First-principles data

- W3MoS4Te4 (Cm), two-dimensional crystal, 1-layer-thick film: r²SCAN+rVV10 EA 3.82 eV
- rhenium ditelluride (ReTe2) (P-1), two-dimensional crystal, 1-layer-thick film: r²SCAN+rVV10+SOC EA 3.74 eV